First-principles data

amorphous InGaZnO4 (cooled at 3 K/ps), O atom (bonded to 2 In and 1 Ga; 2.67 Å from the defect) at interstitial H (charge -1; as a hydroxyl; nearest metals Zn at 2.3 Å, Ga at 2.3 Å, In at 2.5 Å, Ga at 2.8 Å and In at 2.8 Å) by r2SCAN meta-GGA (remark: such values missed their lab check; a learned potential made the glass; it may ionize in a larger cell; metals trap two of the electrons, and in HSE06 such forms are almost never as stable as charge +1) -> ¹⁷O C_Q 5.06 MHz, ηQ 0.43